DFT results

At the HSE06 level, Ti2ZrN4 in Cmcm shows a V/N of 10.2 Å³ per atom.
At the HSEsol level, In2TeSe in R3m shows an ε_s of 9.9.
According to r2SCAN, Ti3CO3 in P2_1/m has a V/N of 10.6 Å³ per atom.
At the r2SCAN level, AgLaCaF6 in P-6 shows a magnetic moment of 0.00 μB/atom.
At the r²SCAN+rVV10 level, Ta7LuO19 in P-6c2 shows a bulk modulus of 204 GPa.
According to r2SCAN, Rh3Y2Ge in R-3m (wavelength: 1240, thickness: 10) has a color coordinate b* of 1, a CIELAB chroma of 1, a solar absorptance of a flat surface of 39 %, a visible light transmittance of a film 10 nm thick of 19 %, a hyperbolic window width ΔE of 0.00 eV and a difference in %R between polarizations (λ = 1240 nm) of 25 points.
According to r²SCAN+rVV10, AlBa2LiSi2 in Ibam has a V/N of 26.2 Å³ per atom.
According to HSE06, SnTiO4 in Cmm2 has a calculated bandgap of 3.57 eV.
At the r2SCAN level, Cd5Ag5Li2 in C2/m shows a ρ(300 K) of 6.3 μΩ-cm.
According to r2SCAN, the (101) surface of NaBaNb2O6 in P4/mmm has a specific surface energy of 1.23 J/m2.
At the r2SCAN level, MnCu2Se4 in Imma shows a V/N of 19.7 Å³ per atom.
At the G0W0 from HSE06 with spin-orbit coupling level, chalcopyrite SnCdAs2 shows an E_inv (G0W0, negative for inverted bands) of 0.22 eV and a G0W0 class margin of 0.22 eV.
According to HSE06+D3, In2CdS4 in P-3m1 has a calculated min. direct gap of 0.63 eV, a calculated density of 4.71 g/cm³ and a formation energy ΔE_cp relative to the most competing phases of 162 meV/atom. Experiment gives In2CdS4 (Fd-3m) a smallest direct gap of 2.5 eV (300 K, reflectivity) and a density of 5 g/cm³.
At the r2SCAN level, MnBaS2 in Pnma (element: S) shows a mean screening shift of the S 2p3/2 core level of 0.72 eV.
According to r²SCAN+rVV10, wurtz-kesterite SnZnLi2Se4 has a calculated density of 4.37 g/cm³, a formation energy ΔE_cp relative to the most competing phases of -15 meV/atom and an E_coh of 3.33 eV per atom. In the lab, it shows a density of 4.362 g/cm³ (monoclinic, calculated from X-ray cell).
According to r²SCAN+rVV10, a (032)-oriented HgAg2GeS4 surface in Pc (remark: perhaps lowered by a distortion) has a specific surface energy of 0.40 J/m2.